Simulation summary

When oxygen interstitial close to the amorphous Al2O3/amorphous In3GaZn2O8 interface (6.2 Å into the amorphous In3GaZn2O8 from interface 2, bonded to 1 In + 2 O at charge +2, bonded to 2 In + 1 Zn at charge -2, Fermi level at the VBM of amorphous In3GaZn2O8, against O2 molecules) is calculated with HISS (remark: one site in one model; not checked against measurements), the formation energy of the defect with charge q = +1 is -1.07 eV and the formation energy of the defect with charge q = 0 is 0.46 eV.
We ran transition-state theory on HSE06-D3(BJ)//r2SCAN+rVV10 on the reaction O-H* + WCl6 → O-WCl5* + HCl (first ligand exchange) on α-cristobalite SiO2(101) with 4.9 single silanols per nm² (1.63 nm² cell) (remark: r2SCAN+rVV10 missed its lab check on barriers; a lower path may exist) and found that its log10 of the number of barrier crossings per second per free site from the gas at 1 Torr and 100 °C is -2.3, its log10 of the number of barrier crossings per second per free site from the gas at 1 Torr and 200 °C is -1.8, its log10 of the number of barrier crossings per second per free site from the gas at 1 Torr and 300 °C is -1.4, its log10 of the number of barrier crossings per second per free site from the gas at 1 Torr and 400 °C is -1.1, its decadic logarithm of the unimolecular rate constant (s⁻¹) for reaction of the adsorbed complex at 100 °C is 1.2 and its decadic logarithm of the unimolecular rate constant (s⁻¹) for reaction of the adsorbed complex at 200 °C is 3.4.
We ran r2SCAN+rVV10 on initially clean W(110) after adsorption of 14.2 N atoms per nm² (cell area 0.85 nm²) (remark: a rebuilt layer, which a real surface needn't reach; from a provisional projection) and found that its avg. ICOHP (W–W back bonds, intact), before modification, surface W binding 3 added N is -2.60 eV and its final-state average ICOHP of the unbroken back bonds to W of surface W atoms having 3 added N neighbors is -1.55 eV.
When Ni(Me-amd)2 adsorbed on Ni/Si-terminated NiSi(111) precovered with 7.8 Ni per nm² (1.54 nm² cell, Me-amd: N,N'-dimethylacetamidinate) is calculated with optB88-vdW//rev-vdW-DF2 (remark: the same calculation in rev-vdW-DF2 missed its lab check on clean surfaces; the surface itself rearranges), the adsorption energy E_ads (negative = bound) is -4.95 eV and the adsorption energy difference from the bare surface (positive if weaker) is 0.01 eV.
When the band of the antisymmetric C-H stretch of CH3 bonded to C (6 modes per cell) at the reacting site before the step O-H* + O-SiH2(NHtBu)* → (O)2SiH2* + tBuNH2 (earlier: SiH2(NHtBu)2 binds at O-H and loses NHtBu as tBuNH2) on a-InGaZnO4 terminated by OH at an areal density of 6.9 nm⁻² (simulation cell of 1.2 nm²) is calculated with r2SCAN+rVV10 (remark: one small patch, and a learned potential made the glass), the mean length of the bonds involved in the stretch is 1.094 Å and the Cartesian IFC between the bonded atoms in the bond direction is 29.6 eV/Å².
When the reaction SiHCl3* → SiHCl2* + Cl* on Si-terminated tetragonal WSi2(112) precovered with 4.0 N(CH3)2 per nm² (1.24 nm² cell) is calculated with rev-vdW-DF2 (remark: not checked against measurements), the reaction energy E_rxn, non-interacting separate adsorbates is -0.68 eV.
When a Ga dangling bond (backed by three As) near the interface of Al2O3 on In0.5Ga0.5As(110) (0.8 Å into the In0.5Ga0.5As from interface 2, the lower (110) face of In0.5Ga0.5As against Al2O3, total charge 0, reaction: Ga• + HF → Ga-F + H) is calculated with HISS (remark: one path at one site in one model; not checked against measurements), the ΔE of reaction, isolated reactants to isolated products is 0.56 eV.
When a missing oxygen atom with 2 added fluorine atoms near the monolayer-WSe2/amorphous-Al2O3 interface (z = 1.7 Å into amorphous Al2O3, with z = 0 at interface 1) is calculated with HSE06+D3(BJ) (remark: one site in one model; not checked against measurements), the E_pass with F2 molecules, EF at midgap of monolayer WSe2, negative means exothermic is -9.76 eV and the passivation reaction energy (negative if exothermic) from 2 HF, releasing H2 (Fermi level at mid-gap of monolayer WSe2) is -3.95 eV.
When the etch step (*Ge)2(*GeH)Ge(NH2) + HCl(g) → (*Ge)2GeCl(NH2) + *GeH2 (HCl breaking the Ge-Ge dimer bond) on Ge(100)-(2×1), with one H on each dimer atom (1.28 nm² cell) is calculated with r2SCAN+rVV10 (remark: this method missed its lab check on barriers; a higher saddle may lie on the way), the transition state energy ETS referenced to the free reactants is 0.78 eV and the activation energy of the reverse reaction is 1.49 eV.
When the gas-phase dissociative electron attachment e⁻ + Hf(SiH3)(NMe2)3 → Hf(SiH3)(NMe2)2 + NMe2⁻ is calculated with ωB97M-V//ωB97X-D3(BJ) (remark: not checked against measurements), the thermodynamic threshold energy at 0 K is 3.96 eV.
We ran HSE06 on an Ar interstitial defect in B4C (Cm) (remark: the guest may have taken a host atom's site) and found that its Ar–C nearest-neighbour bond length for charge +2 is 1.70 Å, its Ar–C nearest-neighbour bond length for charge 0 is 1.71 Å and its Ar–C nearest-neighbour bond length for charge -2 is 1.73 Å.
We ran PBEsol on r2SCAN+rVV10 geometries on an unsupported (101) nanosheet comprising 6 cationic layers of orthorhombic Pca21-Hf0.5Zr0.5O2 (polar axis: c, ordering: alternate Hf/Zr planes, supercell: 1×2, O²⁻ transferred from negative to positive face: 1 per 74 Å²) (remark: not checked against measurements; the bare film is only metastable) and found that its reaction energy ΔEr for placing charges on the bare slab's two surfaces (per pair, exothermic if negative) is -1.121 eV.